Calculated properties

Calculations on Bi₂Hg₄TaF₁₂ (No. 1) (wavelength: 633, thickness: 10) with r²SCAN+rVV10 yield a ΔR between polarizations at 633 nm of 70 points.